Computed values

r²SCAN on r²SCAN+rVV10 geometries run on sp²-bonded a-BN, one Xe atom, at the bottleneck of one cell, in a ring of 8 B and 8 N atoms, centered 2.44 Å from the nearest atom of the unperturbed glass, shortest contact Xe–B 2.63 Å (remark: not checked against measurements; the glass is a bond-switching model) finished: gas permeation barrier, taken as the maximum insertion energy along the easiest path through the glass with respect to the free gas = 3.87 eV, migration energy Em (deepest site to the peak of the lowest-barrier path across the glass) = 3.04 eV
r²SCAN run on amorphous In-Zn oxide (In:Zn = 5:1), In atom (neighbours O at 2.12, 2.16, 2.18, 2.19, 2.22 and 2.26 Å; nearest metal In at 2.98 Å), defect-free, quenched sample 1 (remark: not checked against measurements; a learned potential made the glass) finished: initial-state chemical shift of the In 1s binding energy from its mean in the defect-free film = 0.01 eV